## Sn2Ge2S4Te3Se, sheet
rev-vdW-DF2 results
D(E) averaged from about 0.4 eV below to about 0.4 eV above EF: 0.424 states/eV per atom

## C15 ScAl₂ (Fd-3m), neutral Al-on-Sc antisite defect, 24-atom cell
PBE results
D(E) averaged from about 0.4 eV below to about 0.4 eV above EF: 0.513 states/eV per atom

## monoclinic Ta₂W₄C₅N (Cm)
rev-vdW-DF2 results
D(E) averaged from about 0.4 eV below to about 0.4 eV above EF: 0.336 states/eV per atom
mixing energy relative to TaW₂N₃ and TaW₂C₃ in the Amm2 structure: -55.22 meV atom⁻¹

## trigonal TaNbSi₂C₄ (P3m1)
r2SCAN+SOC results
D(E) averaged from about 0.4 eV below to about 0.4 eV above EF: 0.348 states/eV per atom

## hexagonal ThCo₂ (P6/mmm)
LDA results
D(E) averaged from about 0.4 eV below to about 0.4 eV above EF: 1.388 states/eV per atom

## α-tin(II) oxide, substitutional N impurity at the O site, under +1.2% of biaxial strain in the (001) plane, 25% N
rev-vdW-DF2 results
D(E) averaged from about 0.4 eV below to about 0.4 eV above EF: 0.211 states/eV per atom

## tetragonal W₃MoGeSi₇ (I4mm), neutral vacancy on the Si sublattice (next to 1 Ge, 4 Si and 5 W), 24-atom cell
r2SCAN results
D(E) averaged from about 0.4 eV below to about 0.4 eV above EF: 0.316 states/eV per atom

## orthorhombic TiW (Cmmm)
r2SCAN results
D(E) averaged from about 0.4 eV below to about 0.4 eV above EF: 1.177 states/eV per atom

## orthorhombic Pt₂GeSi (Pmc2₁), substitutional Cu impurity at the Pt site (next to 4 Ge, 4 Pt and 2 Si), 1 in 16
r2SCAN results
D(E) averaged from about 0.4 eV below to about 0.4 eV above EF: 0.252 states/eV per atom

## orthorhombic MgHfB₄ (Pmmm)
TPSS results
D(E) averaged from about 0.4 eV below to about 0.4 eV above EF: 0.215 states/eV per atom

## triclinic Ta₂NbW₃C₅ (P1)
r2SCAN results
D(E) averaged from about 0.4 eV below to about 0.4 eV above EF: 0.366 states/eV per atom
mixing energy relative to Nb₃W₃C₅ and Ta₃W₃C₅ in the Cm structure: 1.776 meV atom⁻¹

## trigonal TiMoS₂Se₂ (P3m1), neutral S-on-Se antisite defect (next to 3 Ti), 24-atom cell
rVV10 results
remark: doubtful
D(E) averaged from about 0.4 eV below to about 0.4 eV above EF: 0.285 states/eV per atom

## NaCl-type aluminium arsenide
optB88-vdW results
D(E) averaged from about 0.4 eV below to about 0.4 eV above EF: 0.358 states/eV per atom

## MnP-type palladium monogermanide, substitutional Si impurity at the Ge site, 25% Si
MS2 results
D(E) averaged from about 0.4 eV below to about 0.4 eV above EF: 0.279 states/eV per atom

## fcc indium metal
PBE+D3(BJ) results
remark: doubtful
D(E) averaged from about 0.4 eV below to about 0.4 eV above EF: 0.490 states/eV per atom

## monoclinic Pd₂Ni₂SiGe₃ (Pm), substitutional As impurity at the Si site, 1 in 4
optB88-vdW results
D(E) averaged from about 0.4 eV below to about 0.4 eV above EF: 0.354 states/eV per atom